First-principles data

When V2WNbGe2 (space group P4mm, tetragonal) is calculated with SCAN, the volume is 14.7 A^3/atom.

When BiInNa2IBr5 (space group P1, triclinic) is calculated with MS-B86bl (remark: doubtful: it includes the strain energy of another functional's geometry), the enthalpy of formation is -0.99 eV atom⁻¹.

When ordered Mg0.25Cd0.75S0.25Te0.75 (space group P3m1, trigonal) is calculated with TASK, the effective mass of electrons is 0.18 m_0.

When SnThTl2S4 (space group P2/m, monoclinic) is calculated with PET-MAD-S 1.6 (machine-learned potential), the bulk elastic modulus is 40 GPa.